Computed values

Compound  Space group  Case  Functional  Remark  Result
hexagonal Cu2Pd6Ge(10-10) slab  P-62m, No. 189  6.3 Å thick film  HSE03  -  calculated band gap 0.00 eV
monoclinic PtPd7Ge4Si4  Cm, No. 8  distant dopant pair  optB88-vdW  -  density of states N(E) averaged over approximately EF ± 0.4 eV 0.263 states/eV per atom
cubic AuNi4S8  F-43m, No. 216  Fe substitutional on Au, substitution level 1/4  vdW-DF-cx  -  density of states N(E) averaged over approximately EF ± 0.4 eV 0.543 states/eV per atom
monoclinic GaIn6ScN8  C2/m, No. 12  neutral N-site vacancy (site 2 of 4), supercell size: 32 atoms  r2SCAN  -  mean outward displacement of first-shell atoms from the defect site 0.005 Å; max. displacement of host atoms 0.044 Å
BaFeP  P4/nmm  (100) surface, 11.4 Å film  PBEsol  -  ⟨dNN⟩ 2.461 Å; distance between the top and bottom atomic planes of the slab 10.24 Å; minimum atomic pair distance r_min 2.136 Å
rhombohedral Sn2Ge3Se2Te3(11-20) slab  R3m, No. 160  8.3 Å thick film  MACE-MPA-0 (machine-learned potential)  -  specific surface energy 0.19 J/m2
triclinic Al7P4As3  P1, No. 1  neutral As-on-P antisite (site 1 of 2), supercell size: 28 atoms  evGW@r²SCAN  -  calculated widest DOS gap near the Fermi level EF 2.246 eV; calculated highest occupied to lowest unoccupied eigenvalue gap 2.246 eV
orthorhombic beryllium silicon nitride  -  Cr substitutional on Si, substitution level 1/8  PBEsol+DMFT  -  largest long-lived d-shell local moment in the paramagnetic state 1.979 μ_B; largest unscreened (instantaneous) d-shell local moment 2.376 μ_B
ZnAl  P4/nmm  neutral Zn-on-Al antisite, 32-atom cell  optB88-vdW  doubtful  density of states N(E) averaged over approximately EF ± 0.4 eV 0.336 states/eV per atom
monoclinic Cr2TiTe6  C2/m, No. 12  -  r²SCAN+rVV10  -  net magnetic moment μ 0.58 μB per atom
trigonal ZnPbSeTe  P3m1, No. 156  two-dimensional (2D) nanosheet, 2L  HSEsol  doubtful  ionisation energy 5.87 eV
tetragonal NpSbTe  P4/nmm, No. 129  neutral Np-site vacancy, vs. pure elements, 24 atoms/cell  PBEsol  doubtful  formation energy E_f 1.67 eV
Cu2ZnSiS2Te2  Fmm2  I substituting for Te, 1 in 8  PBEsol  -  ΔE_sub 0.72 eV
monoclinic YS2 (yttrium disulfide)  P21/c, No. 14  (001) facet, 11.6 Å thick film  PBEsol  -  ionisation energy 5.33 eV
orthorhombic Sc5Si2Sb  Fmmm, No. 69  neutral Sc-site vacancy (4-fold site), supercell size: 32 atoms  r2SCAN  -  mean outward displacement of first-shell atoms from the defect site 0.119 Å; max. displacement of host atoms 0.136 Å
orthorhombic BiSbSe3  Pmn21, No. 31  neutral O interstitial, vs. pure elements, 40 atoms/cell  r²SCAN+D3(BJ)  -  formation energy E_f -0.63 eV
rhombohedral PdCoO3  R-3, No. 148  neutral O-site vacancy, vs. pure elements, 40 atoms/cell  HSE06  doubtful: it includes the strain energy of another functional's geometry  formation energy E_f -0.04 eV
orthorhombic AuCs4Br3  Cmmm, No. 65  Se substitutional on Br (site 1 of 2), substitution level 1/12  r2SCAN  -  net spin magnetic moment per cell 1 μ_B
spinel VMg2O4  -  Cl substitutional on O, doped with 12.5% chlorine  PBEsol+SOC  -  density of states N(E) averaged over approximately EF ± 0.4 eV 0.365 states/eV per atom; net spin magnetic moment per cell 2.999 μ_B; max. atomic spin moment ms 1.601 μ_B; maximum absolute m_orb over all atomic sites 0.032 μ_B
triclinic InCu4Pd7(001) slab  P-1, No. 2  13.2 Å thick film  PBEsol  -  specific surface energy 1.65 J/m2
tetragonal InIr4Se8  I-4m2, No. 119  Ru substitutional on Ir, substitution level 1/8  OFR2  -  density of states N(E) averaged over approximately EF ± 0.4 eV 0.433 states/eV per atom
monoclinic InSe2  C2/m, No. 12  two-dimensional (2D) nanosheet, 3L  HLE16  -  calculated band gap 0.90 eV
trigonal Ni2IrRu4  P3m1, No. 156  -  HSEsol  -  density of states N(E) averaged over approximately EF ± 0.4 eV 0.671 states/eV per atom
trigonal Zn2Cu2Ca3Sb4  P-3m1, No. 164  Li substitutional on Zn, substitution level 1/6  SevenNet-l3i5 (machine-learned potential)  -  ΔE_sub -0.82 eV